PBEsol predicts that AlPdZrLi in F-43m, no. 216 has a volume of 15.6 Å³ per atom.
WC gives InCuY$_{2}$ in Fm-3m, no. 225 a density of states within about 0.2 eV of the Fermi level of 0.844 states/eV per atom and a mean Fermi velocity of 2.283 10⁵ m/s.
r2SCAN predicts that Be$_{4}$SO$_{3}$ in Amm2, no. 38 (-2% biaxial strain parallel to (001)) has a static dielectric constant of 8.7.
BEEF-vdW predicts that Zr2VMo in Fm-3m (remark: not the ground state) has a lowest optical phonon at the zone centre (negative if imaginary) of 133.9 cm⁻¹.